DFT results

| crystal | space group | case | theory | remark | result |
|---|---|---|---|---|---|
| zinc-blende Si0.5Ge0.5 | F-43m, No. 216 | [001] axis strained uniaxially by -1% | HSE06 | - | density 3.936 g cm⁻³; average nearest-neighbour interatomic distance 2.399 Å; minimum distance from Ge to its nearest neighbors 2.399 Å; maximum first-shell bond length around germanium 2.399 Å; mean transverse strain ε_trans 0.286 % |
| KOsOCl4 | C2/m | +0.8% uniaxial strain along [010] | r²SCAN+D3(BJ) | doubtful: the k-mesh, or the interpolation on it, may be too coarse | largest atomic spin magnetic moment 0.668 Bohr magnetons |